First-principles data

Compound & Method & Slope of the stacking-fault energy [mJ/m² per at.%] & Stacking-fault energy of the pure metal [mJ/m²] & Volume added per dissolved atom [Å³] \\
\hline
bromine in ruthenium & r2SCAN & -49.081 & 702.062 & 5.021 \\
Zn in Ru & r2SCAN & -38.236 & 702.062 & 0.330 \\
antimony in silver & r2SCAN & -2.631 & 18.212 & 8.054 \\
zinc in gold & r2SCAN & -0.517 & 32.428 & -3.259 \\